{"formula": "C", "case": "N substitutional (N_C) in a sheet, under +1.5% of biaxial strain in its plane, 5.56% N", "xc": "GGA-PBE", "remark": "doubtful: the moment doesn't fit the electron count, so bands are partly filled on this k-mesh", "net magnetic moment of the simulation cell (spin only) [μ_B]": 0.556, "largest single-site spin moment (m_max) [μ_B]": 0.063}
{"formula": "rhombohedral TiSi3C4", "sg": "#160", "case": "neutral C vacancy defect (Vac_C) (site 1 of 4), 32-atom cell", "xc": "GGA-PBEsol", "remark": "doubtful: the moment doesn't fit the electron count, so bands are partly filled on this k-mesh", "net magnetic moment of the simulation cell (spin only) [μ_B]": 0.622, "largest single-site spin moment (m_max) [μ_B]": 0.098}
{"formula": "tetragonal Ba3TiO5", "sg": "#140", "case": "neutral Ba vacancy defect (Vac_Ba) (10-fold site), 36-atom cell", "xc": "LAK", "net magnetic moment of the simulation cell (spin only) [μ_B]": 2, "largest single-site spin moment (m_max) [μ_B]": 0.401}
{"formula": "monoclinic TiSi3O8", "sg": "#10", "case": "Nb-on-Ti substitution (Nb_Ti), 1 in 4", "xc": "GGA-PBEsol", "remark": "doubtful", "net magnetic moment of the simulation cell (spin only) [μ_B]": 0.333, "largest single-site spin moment (m_max) [μ_B]": 0.050}
{"formula": "In3GaTe2Se2", "sg": "P3m1", "case": "neutral Ga vacancy, 32-atom cell", "xc": "revPBE+D3", "remark": "doubtful: the moment doesn't fit the electron count, so bands are partly filled on this k-mesh", "net magnetic moment of the simulation cell (spin only) [μ_B]": 0.566, "largest single-site spin moment (m_max) [μ_B]": 0.069}
{"formula": "orthorhombic RbKAl2F8", "sg": "#65", "case": "neutral F vacancy defect (Vac_F) (site 3 of 3), 24-atom cell", "xc": "r2SCAN+rVV10", "net magnetic moment of the simulation cell (spin only) [μ_B]": 1, "largest single-site spin moment (m_max) [μ_B]": 0.026}
{"formula": "trigonal In5AlN6", "sg": "#156", "case": "Si-on-N substitution (Si_N) (site 1 of 6), 1 in 18", "xc": "PBE0", "remark": "doubtful", "net magnetic moment of the simulation cell (spin only) [μ_B]": 0.010, "largest single-site spin moment (m_max) [μ_B]": 0.001}
{"formula": "Si2C3", "sg": "I-4m2", "case": "B substituting for C (site 4 of 4), 1 in 30", "xc": "GGA-PBE", "remark": "doubtful", "net magnetic moment of the simulation cell (spin only) [μ_B]": 0.450, "largest single-site spin moment (m_max) [μ_B]": 0.060}
{"formula": "rhombohedral InGa2AlO6", "sg": "#146", "case": "neutral Al vacancy defect (Vac_Al), 40-atom cell", "xc": "AM05", "net magnetic moment of the simulation cell (spin only) [μ_B]": 2.999, "largest single-site spin moment (m_max) [μ_B]": 0.403}
{"formula": "hexagonal CdZn2Te3", "sg": "#186", "case": "Al-on-Zn substitution (Al_Zn) (site 1 of 2), 1 in 12", "xc": "GGA-PBEsol", "remark": "doubtful", "net magnetic moment of the simulation cell (spin only) [μ_B]": 0.109, "largest single-site spin moment (m_max) [μ_B]": 0.021}
{"formula": "orthorhombic MgFeF4", "sg": "#65", "case": "neutral Fe vacancy defect (Vac_Fe), 24-atom cell", "xc": "GGA-PBE", "net magnetic moment of the simulation cell (spin only) [μ_B]": 14, "largest single-site spin moment (m_max) [μ_B]": 4.093}
{"formula": "tetragonal SrHBr", "sg": "#129", "case": "Te-on-Br substitution (Te_Br), 1 in 16", "xc": "rVV10", "net magnetic moment of the simulation cell (spin only) [μ_B]": 0.999, "largest single-site spin moment (m_max) [μ_B]": 0.318}
{"formula": "rhombohedral KCd4P3", "sg": "#166", "case": "neutral P-on-Cd antisite defect (P_Cd) (3-fold site), under -3% of biaxial strain in the (0001) plane, 32-atom cell", "xc": "GGA-PBE", "remark": "doubtful: the moment doesn't fit the electron count, so bands are partly filled on this k-mesh", "net magnetic moment of the simulation cell (spin only) [μ_B]": 0.634, "largest single-site spin moment (m_max) [μ_B]": 0.093}
{"formula": "rhombohedral Si", "sg": "#166", "case": "neutral vacancy (Vac_Si), under +1% of biaxial strain in the (111) plane, 32-atom cell", "xc": "GGA-PBEsol", "remark": "doubtful: the moment doesn't fit the electron count, so bands are partly filled on this k-mesh", "net magnetic moment of the simulation cell (spin only) [μ_B]": 0.663, "largest single-site spin moment (m_max) [μ_B]": 0.053}
{"formula": "otavite (CdCO3)", "sg": "R-3c", "case": "Ga substituting for Cd, 25% Ga", "xc": "GGA-PBEsol", "remark": "doubtful", "net magnetic moment of the simulation cell (spin only) [μ_B]": 0.440, "largest single-site spin moment (m_max) [μ_B]": 0.163}
{"formula": "cubic Na3SbO3", "sg": "#217", "case": "N-on-O substitution (N_O), 1 in 12", "xc": "GGA-PBEsol", "net magnetic moment of the simulation cell (spin only) [μ_B]": 1}
{"formula": "Cs2CuF6", "sg": "Fm-3m", "case": "Rb substituting for Cs, 25% Rb", "xc": "PBE+U", "net magnetic moment of the simulation cell (spin only) [μ_B]": 2.107, "largest single-site spin moment (m_max) [μ_B]": 0.797}
{"formula": "cubic ordered Al0.75Ga0.25N", "sg": "#221", "case": "Sn-on-Ga substitution (Sn_Ga), 1 in 4", "xc": "GGA-PBEsol", "remark": "doubtful", "net magnetic moment of the simulation cell (spin only) [μ_B]": 0.337, "largest single-site spin moment (m_max) [μ_B]": 0.081}
{"formula": "In3GaO6", "sg": "R3", "case": "neutral In vacancy (site 2 of 3), 40-atom cell", "xc": "GGA-PBE", "net magnetic moment of the simulation cell (spin only) [μ_B]": 2.997, "largest single-site spin moment (m_max) [μ_B]": 0.432}
{"formula": "low cristobalite (SiO2)", "case": "B-on-Si substitution (B_Si), 12.5% B", "xc": "LAK", "net magnetic moment of the simulation cell (spin only) [μ_B]": 1, "largest single-site spin moment (m_max) [μ_B]": 0.223}
{"formula": "rhombohedral PbB2SnO6", "sg": "#148", "case": "neutral B vacancy defect (Vac_B), 40-atom cell", "xc": "optB86b-vdW", "net magnetic moment of the simulation cell (spin only) [μ_B]": 1, "largest single-site spin moment (m_max) [μ_B]": 0.154}
{"formula": "cubic ordered InAs0.75P0.25", "sg": "#215", "case": "Si-on-P substitution (Si_P), 1 in 4", "xc": "LDA", "remark": "doubtful", "net magnetic moment of the simulation cell (spin only) [μ_B]": 0.000, "largest single-site spin moment (m_max) [μ_B]": 0.000}
{"formula": "trigonal SnSi5C6", "sg": "#156", "case": "neutral Si vacancy defect (Vac_Si) (site 3 of 5), 36-atom cell", "xc": "GGA-PBE", "remark": "doubtful", "net magnetic moment of the simulation cell (spin only) [μ_B]": 0.242, "largest single-site spin moment (m_max) [μ_B]": 0.169}
{"formula": "trigonal Mg4TiSiO8", "sg": "#156", "case": "F-on-O substitution (F_O) (site 1 of 4), 4.17% F", "xc": "GGA-PBEsol", "net magnetic moment of the simulation cell (spin only) [μ_B]": 0.995, "largest single-site spin moment (m_max) [μ_B]": 0.592}